{"formula": "TiZr₂Te₆", "sg": "C2/m", "xc": "r2SCAN+rVV10", "product of resistivity and electron mean free path along the least favourable axis [×10⁻¹⁶ Ω m²]": 93.9}
{"formula": "W8Mn", "sg": "I4/mmm", "xc": "r²SCAN", "product of resistivity and electron mean free path along the least favourable axis [×10⁻¹⁶ Ω m²]": 12.1, "transport spin polarization [%]": -18}
{"formula": "CuPt₃Rh₄", "sg": "C2/m", "xc": "r²SCAN", "product of resistivity and electron mean free path along the least favourable axis [×10⁻¹⁶ Ω m²]": 10.6}
{"formula": "Fe2CoZnC", "sg": "C2/m", "xc": "r²SCAN", "product of resistivity and electron mean free path along the least favourable axis [×10⁻¹⁶ Ω m²]": 54.6}
{"formula": "TaZrMg", "sg": "Cmme", "xc": "r²SCAN", "product of resistivity and electron mean free path along the least favourable axis [×10⁻¹⁶ Ω m²]": 36.9}
{"formula": "AuRuY₄", "sg": "C2/c", "xc": "r²SCAN", "product of resistivity and electron mean free path along the least favourable axis [×10⁻¹⁶ Ω m²]": 30.5}
{"formula": "Au₂PtSr₈N", "sg": "P2/m", "xc": "r²SCAN", "product of resistivity and electron mean free path along the least favourable axis [×10⁻¹⁶ Ω m²]": 49.0}
{"formula": "MgLa₂CaN", "sg": "P4/mmm", "xc": "r2SCAN+rVV10", "product of resistivity and electron mean free path along the least favourable axis [×10⁻¹⁶ Ω m²]": 17.7}